First-principles data

r2SCAN+rVV10 predicts that the rubidium gold oxide Rb5Au3O2 (Pbam, orthorhombic) has an rms vibrational amplitude of O in the a direction at 298 K of 0.124 angstrom, an RMS atomic displacement (O, b axis, 298 K) of 0.118 angstrom and an rms displacement of O along c at 298 K of 0.130 angstrom.
r2SCAN+rVV10 gives ordered MoSe0.5S1.5 (P3m1, trigonal) (T = 600 K) a lattice contribution to the thermal conductivity parallel to a of 40 W/(m·K), a κ_lat (b axis) of 40 W/(m·K) and a lattice thermal conductivity κl in the c direction of 0.88 W/(m·K).
r²SCAN predicts that the magnesium zinc fluoride Mg2ZnF6 (Pnnm, orthorhombic) has a frequency of the highest phonon mode of 582 cm-1, a highest LO phonon frequency at Γ of 582 cm-1, an arithmetic mean of the phonon frequencies of 302 cm-1, a Debye characteristic temperature from the first moment of the phonon spectrum of 579 K, a maximum phonon gap of 0 cm-1 and a vibrational zero-point energy of 56.2 meV/atom.
r2SCAN+rVV10 gives Mo1 Se2 Te2 W1 (P3m1, trigonal) an rms displacement of W along c at 298 K of 0.066 angstrom, a square root of the mean-square displacement (MSD) of W along an axis normal to c at 298 K of 0.072 angstrom, an rms displacement of Mo along c at 298 K of 0.069 angstrom, a square root of the mean-square displacement (MSD) of Mo along an axis normal to c at 298 K of 0.072 angstrom, an rms displacement of Te along c at 298 K of 0.074 angstrom and a square root of the mean-square displacement (MSD) of Te along an axis normal to c at 298 K of 0.077 angstrom.
r2SCAN with spin–orbit coupling gives mohite (Cu2SnS3) (remark: The undoped crystal's own electrons and holes change the coefficient by 10 μV/K or more up to 10¹⁹ per cm³ at 300 K, up to 10²⁰ at 600 K and up to 10²⁰ at 900 K, and the second set's often at heavier doping and lower temperature too. Those values, of which some even have their sign reversed, hang on the gap, and on giving electrons and holes the same relaxation time. r2SCAN usually makes a gap too narrow. HSE06 gives these bands a gap of 0.57 eV) an undoped electrical conductivity normalised by relaxation time τ (third principal axis, 300 K) of 0.55 ×10¹⁸ per Ω m s, an undoped electrical conductivity normalised by relaxation time τ (third principal axis, 600 K) of 1.8 ×10¹⁸ per Ω m s and an undoped electrical conductivity normalised by relaxation time τ (third principal axis, 900 K) of 3.6 ×10¹⁸ per Ω m s.
HSE06 with spin–orbit coupling gives electrons in Y4TiO4Se4 (C2/m) a S (300 K, doping 1e+18 cm⁻³) of -562 μV K⁻¹, a S (300 K, doping 1e+19 cm⁻³) of -365 μV K⁻¹, a S (300 K, doping 1e+20 cm⁻³) of -179 μV K⁻¹ and a S (300 K, doping 1e+21 cm⁻³) of -11 μV K⁻¹.
HSE06 with spin–orbit coupling predicts that conduction electrons in As1 Cu3 O4 (I-42m, tetragonal) has a S (900 K, doping 1e+18 cm⁻³) of -200 μV K⁻¹, a S (900 K, doping 1e+19 cm⁻³) of -196 μV K⁻¹ and a S (900 K, doping 1e+20 cm⁻³) of -122 μV K⁻¹.
r²SCAN predicts that As1 Au1 O4 (C2/c, monoclinic) has a single-axis rms displacement u_rms (Au, 0 K) of 0.032 angstrom, a single-axis rms displacement u_rms (As, 0 K) of 0.037 angstrom and a single-axis rms displacement u_rms (O, 0 K) of 0.061 angstrom.
r2SCAN+U gives the zinc nickel platinum oxide ZnNiPtO4 (Imma, orthorhombic) (T = 300 K) a median MFP of heat-carrying phonons of 230 nm, a thermal-conductivity-weighted median phonon group velocity of 2.9 km s⁻¹ and a median lifetime of the phonons responsible for heat conduction of 69 ps.
r2SCAN with spin–orbit coupling gives conduction electrons in Li8 N2 Se1 (I41md, tetragonal) a S (300 K, doping 1e+18 cm⁻³) of -362 μV K⁻¹, a S (300 K, doping 1e+19 cm⁻³) of -176 μV K⁻¹ and a S (300 K, doping 1e+20 cm⁻³) of -52 μV K⁻¹.
r2SCAN+U predicts that the barium strontium iron oxide BaSr4Fe5O15 (P4/mmm, tetragonal) (T = 300 K) has a frequency at 50% cumulative lattice thermal conductivity of 93 cm-1 and a frequency at 90% cumulative lattice thermal conductivity of 344 cm-1.
r2SCAN+rVV10 predicts that Sr3Te2Se (P-3m1) (at 600 K) has a frequency at 50% cumulative lattice thermal conductivity of 56 cm-1 and a frequency at 90% cumulative lattice thermal conductivity of 104 cm-1.
r²SCAN predicts that ferruccite (NaBF4) (Cmcm, orthorhombic) has an electron polaron coupling constant α of 4.60, an e⁻ polaron binding energy of 245 meV, a polaron-renormalized electron effective mass of 2.0 m₀ and an average longitudinal optical (LO) phonon energy of 50 meV.
r²SCAN predicts that O3 S1 Zn4 (I-42m, tetragonal) has an electron polaron coupling constant α of 0.650, an e⁻ polaron binding energy of 40 meV, a polaron-renormalized electron effective mass of 0.21 m₀, a Fröhlich α (holes) of 1.82, a binding energy E_pol of a hole polaron of 115 meV and a hole polaron effective mass of 2.4 m₀.
r2SCAN+U predicts that SnMo(PO4)2 (C2/m) (remark: has imaginary modes) has a most imaginary phonon frequency of -342 cm-1 and a frequency of the highest phonon mode of 1174 cm-1.
r2SCAN with spin–orbit coupling gives hole carriers in tin oxide Sn3O4 (P21/c, monoclinic) a S (900 K, doping 1e+18 cm⁻³) of 773 μV K⁻¹, a S (900 K, doping 1e+19 cm⁻³) of 575 μV K⁻¹, a S (900 K, doping 1e+20 cm⁻³) of 376 μV K⁻¹ and a S (900 K, doping 1e+21 cm⁻³) of 178 μV K⁻¹.